Calculated properties

crystal, symmetry, system, theory, remark, result
tetragonal Na₂Mn₂PAs, No. 99, NM calculation, revPBE, doubtful: it includes the strain energy of another functional's geometry, ΔE vs. FM start 207.2 meV per Mn atom
rhombohedral GaAlO₃, No. 161, -, MACE-MPA-0+D3(BJ) (machine-learned potential), -, atomic volume 9.1 Å³/atom